Simulation summary

According to ωB97M-V/SMD//B3LYP-D4 with no outer waters, the aqueous [Co(NH3)2(OH)(H2O)3]⁺ ion (octahedral, quartet) has a HOMO energy of -9.208 eV, a LUMO energy (may be a diffuse state) of 0.562 eV, a continuum solvation energy of -335.5 kJ/mol and a dipole moment (about the center of mass) of 8.82 D.
According to a collision-limit estimate on CCSD(T)//PBE0-D3(BJ), the gas-phase reaction Pb(NMe2) → Pb + NMe2 (remark: not checked against measurements; spin-orbit coupling is treated only roughly) has a log10 of an upper bound on the high-pressure rate constant in s⁻¹ (200 °C) of -0.1, a log10 of an upper bound on the high-pressure rate constant in s⁻¹ (300 °C) of 2.7 and a log10 of an upper bound on the high-pressure rate constant in s⁻¹ (400 °C) of 4.6.
According to ωB97M-V/SMD//B3LYP-D4 with no outer waters, the aqueous [Ni(C9H6NO)(H2O)4]⁺ ion (octahedral, triplet, ligand bound by 1 phenolic O and 1 ring N; ligand, in any protonation state: 8-hydroxyquinolinate) has a Wiberg bond order from Ni to the ligand's phenolic O of 0.23, a Wiberg bond order from Ni to the ligand's ring N of 0.23, a lowest Wiberg bond order from Ni to water of 0.14 and a highest Wiberg bond order from Ni to water of 0.15.
According to r²SCAN, a Zn atom (bonded to 4 O; to 5 O without the defect; 2.57 Å from the defect) at interstitial H (charge -1; as a hydroxyl; nearest metals Ga at 2.3 Å, Zn at 2.5 Å, Zn at 2.6 Å, In at 3.0 Å and Zn at 3.1 Å) in a-InGaZnO4 model prepared by cooling at 3 K/ps (remark: such values missed their lab check; a learned potential made the glass; it may ionize in a larger cell; metals trap two of the electrons, and in HSE06 such forms are almost never as stable as charge +1) has a quadrupole coupling C_Q of ⁶⁷Zn of 20.1 MHz and a field-gradient asymmetry η of 0.76.
At the B3LYP-D4/C-PCM level, the first transition state in the aqueous cleavage of the Si-O bond of Si(OSi(OH)3)2F-OSi(OH)3 (a cluster model of SiO2) by HF with H3O⁺ (3 further explicit waters, etchant at 1 mol/L, its parts already together, associative path; at this point: Si-F forms and H transfer) shows a Si-O distance (bond to the leaving group) of 1.624 Å, a magnitude of the imaginary frequency of 237 cm-1, a Si-F distance (forming bond) of 2.214 Å and an angle between the forming bond and the bond to the leaving group of 81 degrees.
At the PBE0-D3(BJ)//ωB97X-D3(BJ) level, the formation of the CF3CF2CO⁺/F⁻ ion pair in electron collisions with free C2F5COF molecules (parent molecule: pentafluoropropionyl fluoride) (remark: not checked against measurements) shows a thermochemical threshold energy at 0 K of 10.43 eV.
At the B2GP-PLYP-D3(BJ)//ωB97X-D3(BJ) level, gaseous NbI5 (name: niobium pentaiodide) (remark: not checked against measurements; probably a little low, as the bonds to iodine come out too short) shows a vertical electron affinity of 2.89 eV and an anion vertical detachment energy of 3.06 eV.
According to PBE0-D3(BJ)//ωB97X-D3(BJ), the gas-phase dissociative electron attachment e⁻ + SiCpMe → SiMe + Cp⁻ (remark: not checked against measurements) has a thermochemical threshold energy at 0 K of 1.29 eV.
According to ωB97X-D3(BJ), gaseous BOBr (name: bromooxoboron) has a B-O distance of 1.204 Å, a B-Br distance of 1.840 Å and a Br-B-O angle of 180 degrees.
At the optB88-vdW//r2SCAN+rVV10 level, the reaction O-H* + SiPh(OMe)3 → O-SiPh(OMe)2* + MeOH (SiPh(OMe)3 = trimethoxy(phenyl)silane) on a-HfO2 slab with 6.7 surface OH per nm² (1.19 nm² cell) (remark: r2SCAN+rVV10 missed its lab check on barriers; includes a surface proton's move; one patch of a glass that a learned potential made; the saddle covers only part of the step) shows an activation barrier (from the adsorbed state) of 0.68 eV.
According to RPBE//rev-vdW-DF2, the reaction RuH2* + H* → RuH* + H2* on Ru/Si-terminated CsCl-type RuSi(110) (remark: the path may rise further; only an estimate, as no saddle converged) has an activation barrier from the separately adsorbed reactants of 0.60 eV.
According to rev-vdW-DF2//r2SCAN+rVV10, the reaction N-H* + MoO2Br2 → N-MoO2Br* + HBr at a full inhibitor layer of acetylacetone (enol) (bound by Hacac + NH2* → C5H7O2* + NH3; 3.4 per nm²), less one molecule per cell, on amorphous Si3N4 surface with 4.3 NH2 nm⁻² and 4.3 NH nm⁻² (1.16 nm² cell) (remark: not checked against measurements; from a constrained structure, not a true saddle; its edge-sharing tetrahedra may be unusually reactive; one patch of a glass that a learned potential made; the products lie above the transition state; the slab has a lower form) has a transition-state energy (relative to the separated reactants) of 0.39 eV and a shift of the transition-state energy by the inhibitor (inhibited less uninhibited surface, each at its best site) of 1.14 eV.
According to RPBE//r2SCAN+rVV10, the etch step (*N)2(*NCl)GaCl → the surface without it + GaCl(g) (GaCl leaving; once the site has reacted with 1 Cl2) on bare GaN(10-10) (0.99 nm² cell) (remark: not checked against measurements; a spin crossing wasn't calculated; it's only for a move to another site; the saddle may be that of another motion) has an activation barrier of 2.74 eV and an overall barrier (largest rise from any state to a later one, desorption included) of 4.68 eV.
According to r2SCAN ΔSCF on r2SCAN+rVV10 geometries, a surface Co atom (bonded to 9 Co, and to C of the adsorbate; 0.1 Å above the adsorbate-free surface's top heavy atom; one of 5 alike) beside the adsorbed product of the step Ru(dmbd)(CO)3 → Ru(dmbd)(CO)2* + CO* (dmbd = 2,3-dimethylbutadiene) on bare Co(0001) (coverage 1.19 per nm²) (remark: its lab check passed, but had no case like this; its calibration, in a metal, may not carry over; the product may have lower forms; about the mean of a spin-split line) has a core-level Co 2p3/2 binding energy (from the Fermi level, calibrated to one measured line) of 778.31 eV.
According to r2SCAN+rVV10//rev-vdW-DF2, CH3O-covered Cu(111) (0.9 nm² cell) (remark: the surface itself rearranges; at best metastable in rev-vdW-DF2; a forced packing, past saturation) has a mean formation energy per adsorbate (11.1 per nm², against CH4(g), H2O(g) and H2(g)) of 1.50 eV.
At the ωB97M-V//ωB97X-D3(BJ) level, the formation of the GaHCl⁺/Cl⁻ ion pair in electron collisions with free GaHCl2 molecules (remark: not checked against measurements) shows a thermochemical threshold energy at 0 K of 8.24 eV.
According to ωB97M-V//ωB97X-D3(BJ), the gas-phase dissociation IrH(PF3)⁺ → Ir(PF3)⁺ + H (remark: not checked against measurements; unsure, as CCSD(T) disagrees; includes a large, rough spin-orbit shift) has a dissociation energy at 0 K of 3.02 eV.
According to DD-PBE0 on HSE06 geometries, the H_i-N_O associate in sinoite (disilicon dinitride oxide) (charge -1, spin 1/2, about Cs symmetry, nucleus: N with 1 H at 1.03 Å and 2 Si at 1.70 Å, part of the defect, 1.7 Å from the atom with the most spin) (remark: this charge is never the stable one) has an isotropic ¹⁴N hyperfine coupling a of 108 MHz, an axial ¹⁴N hyperfine coupling b (A∥ = a + 2b) of -0.46 MHz, a quadrupole coupling eQVzz/h of ¹⁴N of 2.73 MHz and a net spin on the atom (in its Voronoi cell) of 0.073 electrons.
At the ωB97M-V//PBE0-D3(BJ) level, the gas-phase reaction InMe2(NHiPr) → InHMe2 + HN=CMe2 (remark: not checked against measurements) shows an activation enthalpy at 298 K (one step) of 118.8 kJ/mol, a Gibbs energy of activation at 298 K and 1 bar (one step) of 123 kJ/mol, a Gibbs energy of activation at 500 K and 1 bar (one step) of 124 kJ/mol and a Gibbs energy of activation at 700 K and 1 bar (one step) of 125 kJ/mol.
According to ωB97M-V/SMD//B3LYP-D4, the second intermediate in the aqueous cleavage of the Si-Si bond of SiH2-SiH2 in the ring SiH2(SiH2)5 (a cluster model of amorphous silicon) by OH⁻ (3 further explicit waters, etchant at 1 mol/L, associative path; at this point: with the bond broken and a new group on the center) has an intrinsic atomic orbital charge on the central Si of 0.85 e, an intrinsic atomic orbital charge on the leaving Si of -0.30 e and a Si-O Wiberg bond order (new bond) of 0.74.
According to r²SCAN, slip by 1/2[110] on (001) in ScN (scandium nitride) in #225 (between atomic planes 2.25 Å apart) (remark: not checked against measurements) has a unstable stacking fault energy (relaxed only along the normal) of 2522 mJ/m², a fraction of the slip at the energy's maximum (relaxed only along the normal) of 0.5 and a greatest restoring stress (relaxed only along the normal) of 28.68 GPa.
According to ωB97X-D3(BJ), gaseous SeCl2⁻ (doublet, anion of: selenium dichloride) has a zero-point energy of 0.034 eV.
According to r²SCAN, w-Al0.67Sc0.33N with Zn at 12.5% of the metal sites and charge-balancing vacancies at 4.17% of the N sites (stress-free, one quasi-random Al26Sc16Zn6N46 cell, uniform polarization reversal through the layered hexagonal structure) (remark: the same calculation in r2SCAN+rVV10 missed its lab check; real films switch at far lower fields) has an intrinsic coercive field from the path's steepest slope (forward) of 14.2 MV/cm and an intrinsic coercive field from the path's steepest slope (backward) of 7.8 MV/cm.
At the r2SCAN+rVV10//rev-vdW-DF2 level, SiH3SiH2SiH2 adsorbed on Si-terminated CoSi2(111) with 16.1 × 10¹⁴ atoms/cm² of predeposited Si (1.12 nm² cell) (remark: the same calculation in rev-vdW-DF2 missed its lab check on clean surfaces) shows a formation energy (against SiH4(g) and H2(g)) of -0.93 eV.